Computed values

We ran PBEsol on IrB3 (P63/mmc) and found that its density of states within about 0.2 eV of the Fermi level is 0.405 states/eV per atom.

We ran r2SCAN+SOC on Y3PdIn2Al3 (P-62m) and found that its density of states within about 0.2 eV of the Fermi level is 0.287 states/eV per atom.

When a (101) slab of TaAu (≈12-Å-thick layer, film plane {111} in the underlying cubic frame) is calculated with rev-vdW-DF2, the density of states within about 0.2 eV of the Fermi level is 0.741 states/eV per atom.

When the (110) RhInBi surface (F-43m) (thickness t = 16.0 Å) is calculated with r2SCAN, the density of states within about 0.2 eV of the Fermi level is 0.464 states/eV per atom.